Within HSE06@PBE, a sheet of PbBi2Te4 is found to have an IP of 5.46 eV.
A 2D sheet of GaAsSe2Te was studied in DFT-HSE06 (remark: doubtful), where its IP equals 5.76 eV.
Within DFT-r2SCAN, a 2D sheet of GeSb2S2Te2 (in-plane ε_xx = ε_yy = -0.8%) (remark: doubtful) is found to have an IP of 6.39 eV.
Within PW91, a 2D sheet of Zr3Cl4F2 (-1.5% in-plane uniaxial strain perpendicular to the shortest lattice vector) is found to have an IP of 4.09 eV.